Calculated properties

Compound  Symmetry  Case  Functional  Remark  Result
an antiparallel bilayer of SnS2 sliding from AbC AcB to AbC BaC stacking  -  under a vertical pressure of 2 GPa, sites lettered from the bottom, anions in capitals  rev-vdW-DF2  the same calculation in r2SCAN+rVV10 missed its lab check; sensitive to the choice of valence shells  width of a shear domain wall (Frenkel-Kontorova model) 2.40 nm
gas-phase reaction Mo(PhEt)(CO)3 → Mo(CO)3 + PhEt  -  PhEt: ethylbenzene  a collision-limit estimate on CCSD(T)//PBE0-D3(BJ)  not checked against measurements  log10 of an upper bound on the high-pressure rate constant in s⁻¹ (200 °C) -12.2; log10 of an upper bound on the high-pressure rate constant in s⁻¹ (300 °C) -6.6; log10 of an upper bound on the high-pressure rate constant in s⁻¹ (400 °C) -2.7
O-covered Ir(111) (0.25 ML, fcc sites, 2×2)  -  Cl atom (bonded to Ir of the surface; accepting an H bond from O) of reacted SiHCl3 (split into Cl2Si (on Ir and O), H (on O) and Cl (on Ir)), 0.98 nm⁻² coverage  r²SCAN ΔSCF on r²SCAN+rVV10 geometries  its lab check passed, but had no case like this; other products may be lower  core-level Cl 2p3/2 binding energy (from the Fermi level, calibrated to one measured line) 197.29 eV
molybdenum nitride MoN  Pnma, no. 62  Ru diffusing interstitially, lattice constants b < c < a  PBEsol on r²SCAN geometries  not checked against measurements; the perfect host can distort, which makes this less sure  migration barrier (along [010]) 2.90 eV; migration barrier (within the (001) plane) 3.07 eV; migration barrier (in all three dimensions) 3.20 eV; solution energy at the highest saddle (against bulk Ru) 9.82 eV
regular gallium-oxygen bond near the interface of amorphous Al2O3 on amorphous InGaZnO4  -  1.1 Å into the amorphous InGaZnO4 from interface 2, total charge 0, reaction: Ga-O + H2 → Ga-H + H-O  HISS  one path at one site in one model; may include a change elsewhere in the stack; not checked against measurements  energy of the initial state relative to the neutral site alone and H2 in the gas 1.38 eV; energy of the transition state relative to the neutral site alone and H2 in the gas 1.92 eV; energy of the final state relative to the neutral site alone and H2 in the gas 1.64 eV
aqueous-phase [FeCl(H2O)5]2+  -  octahedral, spin multiplicity 6  B3LYP-D4/C-PCM with no outer waters  -  O-H bond length of the most positive H 0.973 Å; zero-point energy 327.8 kJ/mol; coordination number of Fe 6
fragmentation of surface-bound Mo(NH)Br4 into surface-bound MoBr4 and NH on the (001) face of beta-Mo2N terminated by molybdenum and nitrogen  -  -  rev-vdW-DF2  further bonds break past the saddle  Mo-N distance in the transition state (breaking bond) 2.85 Å; magnitude of the transition state's imaginary frequency (rigid slab) 280 cm-1; net Bader charge on the adsorbate in the transition state -1.77 e; zero-point correction to the forward barrier -0.05 eV
gas-phase reaction InCl3(NHMe2) → InCl3 + HNMe2  -  -  a collision-limit estimate on ωB97M-V//PBE0-D3(BJ)  not checked against measurements  log10 of an upper bound on the high-pressure rate constant in s⁻¹ (200 °C) 2.2; log10 of an upper bound on the high-pressure rate constant in s⁻¹ (300 °C) 5.1; log10 of an upper bound on the high-pressure rate constant in s⁻¹ (400 °C) 7.0
hydrogen-passivated Si(100)-2×1 surface with a single H on every dimer atom  -  surface Si atom (bonded to H and 2 Si, and to Cl of the adsorbate; level with the adsorbate-free surface's top heavy atom) beside reacted GaCl3 (inserted into a surface Si-Si bond), 0.85 nm⁻² coverage  r²SCAN on r²SCAN+rVV10 geometries  other products may be lower  Bader charge of Si (ground state) 1.12 e; Bader charge of Si (with the core hole, counting its charge) 0.09 e
B1 TiC  -  Mn-on-Ti substitution (MnTi)  DFT (PBEsol)  not checked against measurements  isotropic principal value of the elastic dipole (positive if it expands the crystal) -5.5 eV
bare Mo(110)  -  intact adsorbed Hf(OMe)4, coverage 0.89 per nm²  r²SCAN on r²SCAN+rVV10 geometries  -  work function with the adsorbate 3.53 eV
fluorinated (111) facet of bixbyite In2O3 carrying 3.4 F per square nanometre  -  ligand transfer F* + SiHCl(CH3)2 → Cl* + SiHF(CH3)2, which hands Cl to a top In atom (originally bonded to 3 O and 3 F), 1.78 nm² surface cell  r²SCAN+rVV10  -  Cl-In distance at the transition state (a bond that the reaction forms) 3.97 Å; Si-F distance at the transition state (a bond that the reaction forms) 1.97 Å; Si-Cl distance at the transition state (a bond that the reaction breaks) 2.37 Å; F-In distance at the transition state (a bond that the reaction breaks) 2.29 Å; lower bound on the transition state's imaginary frequency 170 cm-1
the gas-phase dissociation CF3SH → CF3S + H  -  parent molecule: trifluoromethanethiol  CCSD(T)//ωB97X-D3(BJ)  not checked against measurements  bond dissociation energy at 0 K 3.85 eV
RhCl3(a) + BH2(a) → RhCl2(a) + BH2Cl(a) on a Rh(111) surface  -  -  r²SCAN+rVV10//rev-vdW-DF2  this method puts whole depositions too far uphill; the slab's lower magnetic state isn't used  reaction energy (each species adsorbed separately) 0.02 eV
H at a (11-21)[1-100] STGB in hcp Ru  -  interstitial solute, areal density 1.19 nm⁻²  PBEsol + Landauer transport  the same calculation in r2SCAN missed its lab check on pure metals' clean boundaries; the solute hardly binds there; the solute's site lies off the boundary plane  specific resistance added to the clean boundary's 0.011 fΩ m²; specific resistance 0.408 fΩ m²; mean electron reflection probability 38.9 %; Landauer conductance per area 0.9526 ×10¹⁵ S/m²
wz-AlN:Zn,Hf with 8.33% Zn and 8.33% Hf as percentages of all cation sites  -  (0001) film, -1% biaxial strain, one Al40Zn4Hf4N48 SQS  DFT (LDA)  not checked against measurements  longitudinal sound speed along c at open circuit 9.05 km/s
tungsten carbide W2C  P-31m, no. 162  H in an interstitial position (H_i), ground-state configuration, H adjacent to 6 W and 2 C  DFT (r2SCAN)  rough, from a coarse k-mesh  relaxation volume 1.0 Å³
gas-phase reaction Ru(chd)(CO)3 → Ru(CO)3 + chd  -  chd: 1,3-cyclohexadiene  optB88-vdW//PBE0-D3(BJ)  not checked against measurements  reaction enthalpy at 298 K 249.3 kJ/mol
α-quartz SiO2  P3221, no. 154  O self-interstitial (O_i), total magnetic moment 0 μB for q = 0 and 1 μB for q = -1  hybrid DFT (HSE06)  a lower electronic state was found; such values missed their lab check  relaxation energy (charge 0, from the geometry of charge -1) 3.55 eV; Huang Rhys factor (charge 0, from the geometry of charge -1) 99; effective phonon energy (charge 0, along the 0/-1 configuration coordinate) 34 meV; effective phonon energy (charge -1, along the 0/-1 configuration coordinate) 51 meV
β-Si3N4  -  C-vacancy pair (CSi–VN), charge 0, spin 1/2, on the N site with 3 Si at a mean 1.73 Å, about Cs symmetry, nucleus: N with 1 C at 1.46 Å and 2 Si at 1.76 to 1.78 Å, 1.46 Å from the atom with the most spin, mean of 2 alike  hybrid DFT (HSE06)  the sign means little, as η is near 1  quadrupole coupling eQVzz/h of ¹⁴N -3.56 MHz; field-gradient asymmetry η 0.93
non-crystalline InGaZnO4  -  Ga atom (bonded to 4 O; 3.87 Å from the defect) at an O vacancy holding one H (charge +1; as H on metal; the missing O was bonded to 1 In and 3 Ga; nearest metals Ga at 2.0 Å, Ga at 2.3 Å, Ga at 2.4 Å, In at 2.5 Å and Ga at 3.7 Å)  DFT (r2SCAN)  such values missed their lab check; a learned potential made the glass  quadrupole coupling C_Q of ⁷¹Ga -14.2 MHz; field-gradient asymmetry η 0.89
α-Ga2O3  -  Cl in an interstitial position (Cl_i)  DFT (r2SCAN)  the guest may have taken a host atom's site  distance from the Cl atom to its nearest neighbour, Ga (charge -1) 2.20 Å
regular zinc-oxygen bond near the interface of amorphous HfO2 on amorphous InGaZn4O7  -  0.2 Å into the amorphous HfO2 from interface 1, total charge 0, reaction: Zn-O + H2 → Zn-H + H-O  HSE06 + transition-state theory with a kT/h prefactor  one path at one site in one model; an end point may not be fully relaxed; not checked against measurements  log10 of the zero-point-corrected reverse rate per second (at 125 °C) 0.7; log10 of the zero-point-corrected reverse rate per second (at 400 °C) 5.9
zinc-blende BN  -  Fe-on-B substitution (FeB), charge +1, defect conc. 1E20 cm-3, w/o free-carrier scattering  r²SCAN + T-matrix and Boltzmann transport  this method missed its lab check on dopants that give free carriers; the defect's scattering is probably a little low  mean phonon-defect scattering rate from the force-constant change alone (3 THz) 0.077 ns⁻¹; mean phonon-defect scattering rate from the force-constant change alone (4 THz) 0.26 ns⁻¹; mean phonon-defect scattering rate from the force-constant change alone (6 THz) 1.5 ns⁻¹; mean phonon-defect scattering rate from the force-constant change alone (8 THz) 6.0 ns⁻¹; mean phonon-defect scattering rate from the force-constant change alone (12 THz) 75 ns⁻¹; mean phonon-defect scattering rate from the force-constant change alone (16 THz) 110 ns⁻¹